DFT results

Q: What does r2SCAN+rVV10 with HSE06 band edges give for a Zr-on-Cd substitution (Zr(Cd)) in hexagonal CdSe (under the most favorable growth conditions for the defect) (remark: further charges may be stable)?
A: The formation energy at the VBM for charge state +2 is -1.22 eV and the formation energy at the VBM for charge state +1 is 0.24 eV.